Simulation summary

Crystal	System	Theory	Remark	⁷¹Ga quadrupolar coupling constant C_Q [MHz]	Quadrupole asymmetry parameter η
a-InGaZnO4 (cooling rate 270 K/ps)	Ga atom (bonded to 4 O; 3.49 Å from the defect) at an O vacancy (charge 0; the missing O was bonded to 2 In, 1 Ga and 1 Zn; nearest metals Zn at 1.8 Å, In at 1.9 Å, In at 2.7 Å, Ga at 3.3 Å and Ga at 3.5 Å)	r²SCAN	such values missed their lab check; a learned potential made the glass; includes a lasting rearrangement of the glass	21.7	0.16